Simulation summary

PBE0-D3(BJ) gives the gas-phase reaction P(NEtMe)3 + H2O → P(NEtMe)2(OH) + HNEtMe an absolute value of the TS imaginary frequency of 190 cm⁻¹, an O-H distance of the breaking bond at the TS of 1.555 Å, a P-N distance of the breaking bond at the TS of 1.954 Å, a length of the incipient N-H bond at the first-order saddle point of 1.066 Å and a length of the incipient P-O bond at the first-order saddle point of 2.178 Å.
PBE0-D3(BJ) predicts that the gas-phase reaction BH2(OiPr) → BH3 + Me2CO has an absolute value of the TS imaginary frequency of 219 cm⁻¹, a C-H distance of the breaking bond at the TS of 2.217 Å, a B-O distance of the breaking bond at the TS of 1.732 Å and a length of the incipient B-H bond at the first-order saddle point of 1.223 Å.